Computed values

gaseous PhNHMe, name: N-methylaniline | G0W0@ωB97X-D3(BJ)//ωB97X-D3(BJ) | binding energy of occupied level 7, counted from the highest, with levels of like energy grouped: 13.7 eV | binding energy of occupied level 8, counted from the highest, with levels of like energy grouped: 14.2 eV | binding energy of occupied level 9, counted from the highest, with levels of like energy grouped: 14.2 eV | binding energy of occupied level 10, counted from the highest, with levels of like energy grouped: 15.0 eV | binding energy of occupied level 11, counted from the highest, with levels of like energy grouped: 15.2 eV | binding energy of occupied level 12, counted from the highest, with levels of like energy grouped: 15.8 eV